compound; functional; shortest bond from adsorbate Al to surface Cu [Å]; shortest bond from adsorbate Al to surface Al [Å]; shortest bond from adsorbate H to surface Al [Å]; Al-C bond length within the adsorbate [Å]; C-H bond length within the adsorbate [Å]; Al-H bond length within the adsorbate [Å]
AlH(CH3) adsorbed on Al/Cu-terminated η2-CuAl(001) (axes b < c < a); rev-vdW-DF2; 2.62; 2.67; 1.72; 1.98; 1.10; 1.75